Simulation summary

At the r2SCAN level, orthorhombic manganese indium aluminum sulfide (MnInAlS4) (#62) shows a formation energy of -1.0 eV per atom.